DFT results

hexagonal GaInSeTe [P63mc], ultrathin sheet, 1 layer / rVV10 (remark: doubtful) / electron affinity 4.60 eV
AgBr, (110) surface slab, about 14 Å thick, with Rb for the outermost Ag / revTPSS / electron affinity 0.86 eV
GaInN2, (100) surface slab, about 8 Å thick ({11-20} on the underlying hexagonal axes), with Sc for the outermost In / DFT (PBEsol) / electron affinity 3.24 eV
monoclinic Hg3S2Te(010) [Cc], 6.5 Å film / HSE06 hybrid DFT / electron affinity 4.12 eV
triclinic InSeO3F(001) [P-1], 19.6 Å film / WC / electron affinity 3.97 eV
La3CuO6, (110) film, about 10 Å thick (on the ordered crystal's own axes), with Se for the outermost O / DFT-LDA / electron affinity 5.30 eV
triclinic NbSe2IBr [P-1], ultrathin sheet, 1 layer / rVV10 / electron affinity 4.32 eV
monoclinic ZrICl [C2/m], ultrathin sheet, 1 layer / mBEEF / electron affinity 3.70 eV
tetragonal HfSe(100) [I41md], 10.6 Å film / TASK / electron affinity 3.64 eV
rhombohedral CaS2C2O6F6 [R-3], ultrathin sheet, 1 layer / r2SCAN+D3(BJ) (remark: doubtful: two programs disagree under rVV10) / electron affinity 0.91 eV
tetragonal La2SrS2F4(100) [I4/mmm], 4.0 Å film / MS0 / electron affinity 1.84 eV
Cr3C2 [R-3c], (0001) surface, 6.8 Å film / r2SCAN meta-GGA / electron affinity 5.73 eV
orthorhombic HfO2(110) [Pca21], 3.6 Å film / HSE06 hybrid DFT / electron affinity 1.74 eV [measured: HfO2 (phase not stated): electron affinity = 2.7 eV]
RbKAu2 [Amm2], (110) surface, 10.0 Å film / MGGAC / electron affinity 2.45 eV
cubic NaKRbSb(110) [F-43m], 14.4 Å film / r2SCAN meta-GGA / electron affinity 1.49 eV
CoTeMoO6, point defect V_{Co}⁰ in a sheet, 36-atom cell / r2SCAN meta-GGA (remark: not the ground state; doubtful) / electron affinity 7.35 eV
monoclinic GaIn5Sb6(100) [C2], 6.8 Å film / TM / electron affinity 4.32 eV
In2GaP2Sb [Imm2], (010) surface, 18.8 Å film / r2SCAN meta-GGA / electron affinity 3.83 eV
trigonal SnPb2STe2(11-20) [P3m1], 8.8 Å film / DFT (PBEsol) / electron affinity 3.79 eV
monoclinic CuSe2Cl [P21/c], ultrathin sheet, 2 layers / HISS+SOC / electron affinity 4.87 eV
orthorhombic AlIn2NP2(010) [Imm2], 5.9 Å film / HISS / electron affinity 4.24 eV
MgCd4O5 [I4/mmm], (110) surface, 6.9 Å film / r2SCAN meta-GGA / electron affinity 4.22 eV
tetragonal AlCd2AgS4(100) [I-42m], 14.3 Å film / vdW-DF2 / electron affinity 5.55 eV
monoclinic SbGaSe2Te [Pm], ultrathin sheet, 1 layer / rev-vdW-DF2 (remark: doubtful) / electron affinity 5.06 eV